{"compound": "Si in the core of the Σ13 (320)[001] STGB in FCC Cu", "system": "number of solute atoms per unit GB area = 1.45 nm⁻²", "method": "RPBE", "remark": "the same calculation in r2SCAN missed its lab check", "segregation energy from its most stable site in bulk Cu (negative if bound) (most stable site) [eV]": -0.31}